ordered CuIn₀.₅Al₀.₅Se₂ (I-4), electron transport / r²SCAN+SOC (remark: The undoped crystal's own electrons and holes change the coefficient by 10 μV/K or more up to 10¹⁸ per cm³ at 900 K, and the second set's often at heavier doping and lower temperature too. Those values hang on the gap, and on giving electrons and holes the same relaxation time. r2SCAN usually makes a gap too narrow. HSE06 gives these bands a gap of 1.42 eV) / Seebeck coefficient at 600 K and a carrier concentration of 1e+18 cm⁻³ -306 uV/K / Seebeck coefficient at 600 K and a carrier concentration of 1e+19 cm⁻³ -136 uV/K / Seebeck coefficient at 600 K and a carrier concentration of 1e+20 cm⁻³ -47 uV/K